Computed values

Within r²SCAN, a Zn atom (bonded to 4 O; to 5 O without the defect; 2.10 Å from the defect) at an O vacancy (charge 0; the missing O was bonded to 1 In and 3 Zn; nearest metals In at 1.5 Å, Zn at 2.0 Å, Zn at 2.1 Å, Zn at 2.2 Å and Ga at 3.9 Å) in amorphous InGaZnO4 (remark: not checked against measurements; a learned potential made the glass; with the core hole its sign may differ) is found to have an initial-state Zn 1s binding-energy shift (relative to its element's mean in the defect-free film) of 0.69 eV and an initial-state Zn 1s binding-energy shift (relative to the same atom without the defect) of 0.72 eV.

GaMe3 adsorbed on chlorinated monoclinic HfO2(-111), with 2.3 terminal Cl and 6.9 bridging Cl per nm² (adsorbed without dissociation, 0.76/nm²) was studied in r²SCAN+rVV10, where its deformation energy of the surface equals 0.01 eV, its deformation energy of the adsorbate equals 0.03 eV, its interaction energy of the deformed adsorbate and surface equals -0.55 eV and its nonlocal dispersion term of the adsorption energy equals -0.29 eV.

The reaction HfBr3* + F* + HBr(g) → HfBr4* + HF(g) at a top Hf atom (originally bonded to 6 F) on HfF4 (amorphous) (simulation cell with a 1.39 nm² cross-section parallel to the surface) was studied in rev-vdW-DF2//r²SCAN+rVV10 (remark: not checked against measurements; a state may be metastable; one site of one small amorphous model), where its reaction energy of the ligand's uptake equals 0.83 eV.

Within HSE06 on r²SCAN+rVV10 geometries, the polar o-phase of Hf0.5Zr0.5O2 (Pca2_1) with Si substituting 6.25% of the cations and 3.12% of the O sites left vacant without charge compensation (unstressed, a single quasi-random Hf15Zr15Si2O62 supercell, uniform P reversal in which polar and spacer layers trade places) (remark: the polar phase is strongly distorted) is found to have a calculated band gap (at the transition state) of 1.95 eV.